{"compound": "ordered SnS₀.₅Se₀.₅", "space_group": "Pmc2₁, orthorhombic", "system": "isolated sheet, 2-layer", "method": "HSE06@PBE", "remark": "doubtful", "electron affinity [eV]": 3.37}
{"compound": "Tl₂WCl₆(111) surface", "space_group": "Fm-3m, cubic", "system": "5.8 Å thick film", "method": "r2SCAN+SOC", "density of states within about 0.2 eV of the Fermi level [states/eV per atom]": 1.103}
{"compound": "orthorhombic SrCuO₂(001) surface", "system": "4.0 Å thick film", "method": "optB86b-vdW", "remark": "doubtful: it includes the strain energy of another functional's geometry", "surface energy [J/m²]": 1.02}
{"compound": "SO6I2", "space_group": "C2/c", "method": "r2SCAN+D4", "calculated band gap [eV]": 2.15}
{"compound": "ordered Ga₀.₈Al₀.₂Sb", "space_group": "Cm, monoclinic", "system": "arsenic atom occupying an antimony lattice site (site 1 of 5), site fraction 1/15", "method": "DFT-LDA", "lattice constant a [Å]": 7.382, "lattice constant b [Å]": 4.267, "lattice constant c [Å]": 17.55, "mean distance from the doped site to its 4 nearest neighbours [Å]": 2.485, "change in volume per atom [%]": -1.340}
{"compound": "RbNa3H4", "space_group": "Pm-3m", "method": "GGA-PBE", "formation energy [eV per atom]": -0.09}
{"compound": "Zn₆S₅Se", "space_group": "P3m1, trigonal", "system": "phosphorus atom occupying a sulfur lattice site (site 1 of 5), P doping level: 6.67%", "method": "GGA-PBEsol", "remark": "doubtful", "net spin moment of the cell [μB]": 0.257, "largest spin moment on one atom [μB]": 0.035}
{"compound": "MgScPtSi", "space_group": "P63mc", "system": "(10-10) surface, 7.5 Å film", "method": "MACE-MPA-0 (machine-learned potential)", "surface energy [J/m²]": 1.40}
{"compound": "MgZn3O4", "space_group": "P3m1", "system": "Al substituting for Zn (site 2 of 3), under -2% of biaxial strain in the (0001) plane, 1 in 12", "method": "PET-OMat-S+D3(BJ) (machine-learned potential)", "substitution energy [eV]": -2.67}
{"compound": "tin(IV) fluoride", "space_group": "I4/mmm, tetragonal", "method": "PBE+D3(BJ)", "lattice constant a [Å]": 4.141, "lattice constant c [Å]": 8.051, "density [g/cm³]": 4.684, "mean distance to the nearest neighbour [Å]": 1.974, "mean distance from Sn to its 6 nearest neighbours [Å]": 2.017, "observed": "a = 4.048, c = 7.93 Å (SnF4 type), density 4.78 g/cm³ (tetragonal)"}
{"compound": "AuGa₂(110) surface", "space_group": "Fm-3m, cubic", "system": "11.0 Å thick film", "method": "PET-OMat-S (machine-learned potential)", "surface energy [J/m²]": 0.65}
{"compound": "BP", "space_group": "I-4m2", "system": "Be substituting for B, under +1.5% of biaxial strain in the (001) plane, 1 in 16", "method": "GGA-PBEsol", "remark": "doubtful: it includes the strain energy of another functional's geometry", "substitution energy [eV]": 0.97}